Calculations on AgMoF8 (I-4m2) with HSE06 yield a maximum magnetic moment on an individual atom of 0.62 μ_B and a magnetic polarization J of 0.00 T.
Calculations on Bi2Au3K3 (P-3m1) with r2SCAN+rVV10 yield a formation enthalpy of -0.4 eV/atom.
With PBE, we obtain for Ni3ScB (Pm-3m) a net magnetic moment μ of 0.0 μB per atom.
Calculations on Ca2P2S6 (P2_1/c) with r2SCAN+rVV10 yield a shear modulus G of 22 GPa and an E of 56 GPa.